Calculated properties

According to r2SCAN+rVV10, the polar Pca2₁ phase of Hf0.5Zr0.5O2 with 3.12 cat.% Ga and 3.12 cat.% Ta (zero stress, single Hf15Zr15GaTaO64 SQS cell, homogeneous polarization switching with polar and spacer layers interchanged) (remark: another path to the same state is lower) has a volume per cation site (at the transition state) of 35.50 Å³ and a theoretical band gap (at the transition state) of 4.65 eV.

At the r²SCAN level, interstitial H (charge 0; as H on metal; nearest metals Zn at 1.7 Å, In at 1.9 Å, Ga at 2.8 Å, Zn at 2.8 Å and In at 2.9 Å) in amorphous InGaZnO4 (remark: not checked against measurements; a learned potential made the glass; the structure isn't a minimum in HSE06; this form is never the stable one in HSE06) shows a standard deviation of the whole ESR pattern from In, Ga and H hyperfine splittings of 15.4 mT, a standard deviation of the whole ESR pattern from In, Ga and H hyperfine splittings (without the nucleus that adds most) of 11.1 mT and a participation ratio of the spin (as a share of a cell of about 170 atoms) of 0.068.